Computed values

Task: estimate the ωB97M-V//ωB97X-D3(BJ) result for gaseous Si(iPr)3 (name: triisopropylsilicon) (remark: not checked against measurements).
Answer: ionisation energy (vertical) 6.74 eV, adiabatic ionization energy 5.72 eV, EA_v 0.53 eV and VDE (anion) 1.61 eV

Q: What does PBEsol on rescaled r2SCAN geometries give for tantalum disilicide in #180 (remark: not checked against measurements)?
A: The bulk ballistic conductance per unit area along [112̄0] at 300 K is 0.374 ×10¹⁵ S/m².

Task: estimate the ωB97M-V//ωB97X-D3(BJ) result for CF₃CH₂CF₃ → CF₃CH₂ + CF₃ (gas phase) (parent molecule: 1,1,1,3,3,3-hexafluoropropane) (remark: not checked against measurements).
Answer: bond dissociation energy at 0 K 4.24 eV

Q: What does rev-vdW-DF2 give for the reaction Mo(N(CH3)2)4* + H* → Mo(N(CH3)2)3* + HN(CH3)2* on Mo/N-terminated β-Mo2N(001) (remark: a lower path, on which other bonds change too, may exist)?
A: The TS Mo···N distance (bond cleavage) is 3.78 angstrom, the TS N···H distance (bond formation) is 1.45 angstrom, the magnitude of the imaginary vibrational wavenumber at the saddle point, slab kept rigid is 1240 cm^-1, the transition-state net Bader charge of the adsorbate is -0.88 e and the zero-point energy contribution to the forward activation barrier is -0.05 eV.

Task: estimate the HISS result for nitrogen incorporated in place of oxygen in an amorphous InGaZnO₄ network quenched at 270 kelvin per picosecond (at an O position whose bonds measured 1.83 and 1.99 Å to Ga and 2.21 and 2.45 Å to In before the defect was created) (remark: a learned potential made the glass; not checked against measurements, and a related check on crystals missed; a single hole may be bound too weakly; one site in one model; may include the glass's own relaxation).
Answer: effective electron–electron correlation energy U 0.28 eV

Q: What does rev-vdW-DF2 give for atomic N on the stepped Mo(321) surface (1.8 N/nm², most stable site)?
A: The lowest of the three vibrational frequencies of N (host atoms fixed) is 334 cm^-1, the median of the three nitrogen vibration frequencies in the rigid-lattice approximation is 451 cm^-1 and the wavenumber ν̃ of the highest of three localised nitrogen vibrations in a static lattice is 471 cm^-1.

Q: What does r2SCAN+rVV10 give for the reaction Si-CH3 + H2 → Si-H + CH4 of one molecule with one Si-CH3 bond in amorphous porous organosilicate (SiCOH) with a 2:3 molar ratio of methyl groups to silicon (Si₂₇C₁₈O₄₅H₅₄ structural model) (single typical site: bond length 1.84 Å, Si under attack with 3 O and 1 C neighbors, departing C with 3 H and 1 Si neighbors and angles to the bond of 111°, 111° and 112°) (remark: barely checked against measurements; the glass is a bond-switching model; other bonds change too; probably about 0.2 eV too low, to judge by coupled cluster on molecules)?
A: The transition-state energy relative to the gas-phase molecule and pristine glass is 2.92 eV and the transition-state energy above the molecule's lowest state beside the bond is 2.96 eV.

Q: What does r2SCAN+rVV10 give for the reaction 1/2 S2(g) → S(surface) on S-covered Cu(111) at a coverage of 9.1 S atoms/nm², starting from the clean surface (0.66 nm^2 surface supercell) (remark: this method missed its lab check; a rebuilt layer, which a real surface needn't reach)?
A: The mean differential reaction energy over the range from zero to this coverage is -1.85 eV and the mean ΔE_rxn from 6.1 nm⁻² up to this coverage is -1.17 eV.

Task: estimate the B2GP-PLYP-D3(BJ)//ωB97X-D3(BJ) result for the gas-phase dissociative electron attachment e⁻ + WOCl4(SMe2) → WCl4(SMe2) + O⁻ (remark: not checked against measurements).
Answer: 0 K thermochemical limit for the reaction 4.65 eV

Task: estimate the DFT-r2SCAN result for an O vacancy with added 2 H near the interface of amorphous Al2O3 on amorphous InGaZnO4 (0.7 Å into the amorphous InGaZnO4 from interface 2) (remark: one site in one model; a lower structure may be missing; not checked against measurements).
Answer: energy released on binding 2 free H atoms at constant charge +2 5.83 eV

Q: What does ωB97M-V//ωB97X-D3(BJ) give for gaseous SnBr3 (name: tin tribromide)?
A: The Br 4p character of the excess-electron orbital in the relaxed anion is 51 %, the Sn 5s character of the excess-electron orbital in the relaxed anion is 26 %, the Sn 5p character of the excess-electron orbital in the relaxed anion is 21 % and the √⟨r²⟩ of the excess-electron orbital at the anion's equilibrium structure is 2.4 angstrom.

Task: estimate the rev-vdW-DF2//r2SCAN+rVV10 result for the reaction Ru(CO)2* + CO(g) → Ru(CO)3* at the added Ru atom (originally bonded to 3 Ru) on Ru(0001) with a single adatom (1.57 nm^2 surface supercell) (remark: not checked against measurements; a state may be metastable; its electronic state is in doubt).
Answer: energy of reaction for ligand uptake -1.96 eV

Task: estimate the r2SCAN+rVV10 result for Rh_6 on clean ZrN(100) (minimum-energy surface-parallel geometry).
Answer: minimum intra-cluster Rh-Rh bond length 2.96 angstrom, shortest distance to a surface N atom 1.98 angstrom, total Bader charge of the cluster -3.17 e, net spin magnetization of the cluster by Hirshfeld partitioning 0.8 μ_B and adhesion energy relative to the free cluster frozen in its supported geometry (positive = bound) 21.14 eV

Q: What does transition-state theory on HSE06-D3(BJ)//r2SCAN+rVV10 give for the reaction H* + H* → H2(g) (recombinative desorption) at neighbouring atoms of two dimers in one row (Ge-H and Ge-H) on H-covered Si(001)-2×1, with its top two layers of Ge (2.36 nm² cell) (remark: r2SCAN+rVV10 missed its lab check on barriers)?
A: The base-10 logarithm of the barrier-crossing rate constant in s⁻¹ at 400 °C is 1.7, the base-10 logarithm of the barrier-crossing rate constant in s⁻¹ at 600 °C is 4.7, the base-10 logarithm of the barrier-crossing rate constant in s⁻¹ at 800 °C is 6.5 and the base-10 logarithm of the barrier-crossing rate constant in s⁻¹ at 1000 °C is 7.8.

Task: estimate the RPBE result for Mg_5 on clean distorted-cubic TaN(100) (minimum-energy configuration found, non-reacted with the surface) (remark: the same calculation in r2SCAN+rVV10 missed its lab check; a larger cell may hold a lower, longer shape; a soft, vacancy-free slab, unlike the real crystal).
Answer: −E_form per atom of the adsorbed cluster, relative to isolated adatoms (positive = stable) 0.40 eV, ΔE for detaching one adatom to infinite separation on the surface 0.56 eV, energy per metal atom referenced to the bulk phase of the metal 0.25 eV, E_bind per atom, free-atom reference (positive = stable) 1.08 eV and E_3 + E_2 − E_N (adsorbed clusters, N the total number of atoms) 0.38 eV

Q: What does DFT-PBEsol give for rutile TiO₂ with 4 Ti replaced by Al and 2 oxygen vacancies in a supercell of 16 formula units (lowest-energy configuration found, zero stress, space group C2/m, axes of the ideal rutile cell with a ≤ b) (remark: the same calculation in PBEsol on the r2SCAN+rVV10 structure missed its lab check)?
A: The optical dielectric constant ε_opt (E ∥ a) is 5.14, the ε^∞_bb is 5.08 and the ε_∞ (E ∥ c) is 6.41.